* Ta₅Al₂C₃ (R-3m): r2SCAN meta-GGA density 12.09 g/cm³, mean distance to the nearest neighbour 2.320 Å, lattice constant a 3.086 Å, lattice constant c 49.72 Å, mean distance from the Al site to its 12 nearest neighbours 2.968 Å
* RuRhCo₄ (C2/m): GGA-PBEsol density 9.714 g/cm³, mean distance to the nearest neighbour 2.448 Å, lattice constant a 8.292 Å, lattice constant b 4.505 Å, lattice constant c 4.954 Å, β of the conventional cell 125.7 °
* SrPtGa₆ (P4/mmm): r2SCAN meta-GGA density 7.505 g/cm³, mean distance to the nearest neighbour 2.649 Å, lattice constant a 4.377 Å, lattice constant c 8.095 Å, mean distance from the Ga site to its first shell of neighbours 2.783 Å
* Cs₂MnF₂I₄ (I4/mmm): GGA-PBEsol density 4.377 g/cm³, mean distance to the nearest neighbour 2.657 Å, lattice constant a 7.717 Å, lattice constant c 11.04 Å, mean distance from the I site to its first shell of neighbours 2.690 Å